Computed values

r2SCAN+rVV10 run on Si(100)-(2×1), with one F on each dimer atom, etch step (*Si)2SiF2 + HCl(g) → (*Si)SiClF2 + *SiH (HCl breaking the Si-Si back bond; once the site has reacted with 1 F2), 1.18 nm² cell finished: change in the cell's outward dipole (at the transition state, from the surface before the step) = 0.06 e Å, Hirshfeld charge of the reacting Cl atom (at the transition state) = 0.01 e, Hirshfeld charge of the reacting H atom (at the transition state) = 0.01 e, change in the cell's outward dipole (with the products adsorbed, from the surface before the step) = 0.10 e Å
r2SCAN+rVV10 run on β-Si3N4(10-10) with 4.5 NH2 and 4.5 NH per nm², etch step (*N)3Si(NH2) + HCl(g) → (*N)3SiCl + NH3(g) (HCl replacing NH2), 1.32 nm² cell finished: change in the cell's outward dipole (after the step, with any gaseous product gone, from the surface before the step) = -0.24 e Å
r2SCAN+rVV10 run on hydroxylated α-cristobalite SiO2(101) (4.9 OH/nm², single silanols), etch step (*O)3TiF + HCl(g) → (*O)2TiClF···*OH (HCl adding across the Ti-O back bond; Ti in place of the reacting Si atom), supercell cross-section 1.63 nm² finished: change in the cell's outward dipole (with the products adsorbed, from the surface before the step) = -0.26 e Å
r2SCAN+rVV10 run on Si0.5Ge0.5(100)-(2×1), with one Cl on each dimer atom, etch step (*Ge)SiCl3 + HCl(g) → *GeH + SiCl4(g) (HCl breaking the last Si-Ge back bond; once the site has reacted with 2 HCl), at the Si that starts bonded to Cl at 2.03, Cl at 2.03, Cl at 2.04 and Ge at 2.43 Å, whose 2.43 Å bond breaks, 1.22 nm² cell (remark: includes the strain of a crowded layer; may include the relief of strain in an etched pit; one random arrangement of the alloy; other bonds change too) finished: change in the cell's outward dipole (after the step, with any gaseous product gone, from the surface before the step) = -0.02 e Å